{"formula": "NH2-terminated α-cristobalite SiO2(101) at 4.9 NH2 nm⁻²", "case": "etch step (*O)SiF3 + HCl(g) → *OH + SiClF3(g) (HCl breaking the last Si-O back bond; once the site has reacted with 2 HF), 1.63 nm² surface cell", "xc": "RPBE//r2SCAN+rVV10", "remark": "r2SCAN+rVV10 missed its lab check on barriers; a higher saddle may lie on the way; a proton is already shared or passed in the adsorbed state; the surface is metastable, as it has a lower form", "forward barrier from the adsorbed state [eV]": 1.89}